Computed values

## Rb$_{2}$HgF$_{5}$ (C2/c)
r2SCAN meta-GGA results
average Rb Bader charge: 0.92 e
average Hg Bader charge: 1.60 e
average F Bader charge: -0.69 e

## monoclinic Eu$_{2}$Mo$_{3}$O$_{12}$
r2SCAN meta-GGA results
electron effective mass m* along a direction tilted 3° from the reciprocal axis a*: 21 m_e
effective electron mass at 3° to the c direction: 35 m_e